| compound | case | functional | remark | result |
|---|---|---|---|---|
| a free-standing (001) film of 6 cation layers cut from polar orthorhombic (Pca21) ZrO2 | polar axis c, with 2 NH3 taken up on each face per 27 Å² cell, faces named by its polarization as cut | r²SCAN+rVV10 | not checked against measurements; the film left that phase as it relaxed, and what it became depends on the search | surface excess energy per unit area relative to the parent crystal and gaseous NH3 at 0 K, averaged over both sides 0.652 J m⁻²; relative energy ΔE taking the bulk m-phase (P21/c) and isolated NH3 at 0 K as zero 215.7 meV per cation |
| free-standing (111) slab of polar orthorhombic (Pca21) HfO2 with 5 cation layers | clean slab at +3% equibiaxial strain, polar axis along [001] | r²SCAN+rVV10 | not checked against measurements; includes the effect of the field from its faces' net charge | surface excess energy per unit area, averaged over both sides and referenced to the equally strained crystal 1.783 J m⁻²; excess energy over the strain-free bulk monoclinic polymorph (P21/c) 643.1 meV per cation |
| free-standing (111) slab of polar orthorhombic (Pca21) Hf0.5Zr0.5O2 with 5 cation layers | c-axis polarization, plane-by-plane Hf/Zr alternation, top and bottom each with 2 × (2 F in place of one O) per 45 Å² cell | r²SCAN+rVV10 | not checked against measurements; includes the effect of the field from its faces' net charge | surface excess energy per unit area, averaged over the top and bottom surfaces and referenced to the crystal and free HF and H2O at 0 K 0.097 J m⁻²; E − E_ref (ref.: bulk monoclinic P21/c with isolated HF and H2O at 0 K) 66.3 meV per cation; reaction energy ΔEr of the pristine film with HF, releasing H2O, per O replaced by 2 F (negative if favourable) -2.217 eV |
| free-standing (001) nanosheet of β-Ga2O3 (C2/m) containing 2 layers of cations | bare slab, Miller indices for a 12.2 × 3.0 × 5.8 Å cell | HSE06 on r²SCAN+rVV10 geometries | not checked against measurements; the film left that phase as it relaxed, and what it became depends on the search | slab energy in excess of the bulk crystal divided by the total area of both surfaces 0.749 J m⁻²; energy relative to the bulk β (C2/m) phase 435.5 meV per cation; absolute electrostatic potential energy difference between the vacuum regions on either side of the slab 0.00 eV |